First-principles data

Crystal	Space group	Method	Optical dielectric constant calculated with r2SCAN
rhombohedral F6SiZn	R-3, No. 148	r²SCAN	2.13
rhombohedral BiNaS2	R-3m, No. 166	r²SCAN	7.63